compound & space group & system & functional & remark & density of states within about 0.4 eV of the Fermi level [states/eV per atom] \\
\hline
B1 Ni6 Si2 & No. 157 & neutral Si vacancy, 27-atom cell & HSE & - & 0.390 \\
CaYCu2Ge2 & P-3m1 & neutral Cu-on-Ge antisite, 24-atom cell & r²SCAN & - & 0.419 \\
Co1 In5 La1 & No. 123 & - & HSE & - & 0.345 \\
Hf1 Te6 Ti2 Zr1 & No. 6 & - & TPSS & - & 0.693 \\
Au12 Bi1 In3 & No. 38 & - & GGA-PBEsol & - & 0.284 \\
Pd2 S3 Se1 & No. 4 & Bi on the Se site, 1 in 4 & r²SCAN & - & 0.242 \\
Cu10 Sr1 Zr1 & No. 47 & Ag on the Cu site (site 2 of 5), 1 in 20 & r2SCAN+SOC & - & 0.517 \\
O1 Pt1 Ti3 & No. 140 & neutral Ti vacancy (14-fold site), 40-atom cell & HSE & - & 0.561 \\
A15 V$_{3}$Sn & - & - & HSE & - & 0.875 \\
Nb1 O1 & No. 221 & S on the O site, 1 in 12 & LDA & - & 0.432 \\
C4 Ta1 Ti4 V3 & No. 160 & neutral C vacancy (next to 3 Ti and 3 V), 24-atom cell & r²SCAN & doubtful: the average over energy may be far from the value at the Fermi level itself, and can even change the other way & 0.802 \\
Al1 C1 Mo1 Nb1 & No. 186 & neutral Al vacancy, 32-atom cell & HSE & - & 0.335 \\